First-principles data

Crystal; Symmetry; System; Method; Remark; Result
amorphous Hf2Si2O5N2; -; one H2O molecule, at one cell's lowest site, centred 2.15 Å from the nearest atom of the undisturbed glass, closest contact H to O 1.29 Å; r²SCAN+rVV10; "not checked against measurements; a learned potential made the glass; for the intact gas, which may also react with the glass"; "solution energy (from the free gas, negative if bound) -0.90 eV; zero-point correction to the solution energy 0.09 eV"
orthorhombic titanium disilicide; Fddd; tantalum atoms randomly occupying titanium lattice sites, 2.9 defects per 100 lattice sites, i.e. 9% of the Ti sublattice; GGA-PBEsol; -; "typical distance from Ta to the nearest Ta 4.48 Å; typical distance from Ta to the nearest Ti 3.17 Å; typical distance from Ta to the nearest Si 2.57 Å; typical distance from Ti to the nearest Ti 3.18 Å; typical distance from Ti to the nearest Si 2.53 Å; typical distance from Si to the nearest Si 2.51 Å"